Computed values

DFT (r2SCAN) predicts that orthorhombic InAlAsSb in Pmm2 has a volume of 28.7 Å³/atom.